Simulation summary

Within PBE, cubic K2SnBr6 (at the lattice parameters of K2SeBr6) is found to have a calculated lowest direct bandgap of 0.877 eV.
KLaZr2O6 (space group P4/mmm) (at the lattice parameters of KLaTi2O6) was studied in PBEsol, where its calculated lowest direct bandgap equals 3.014 eV.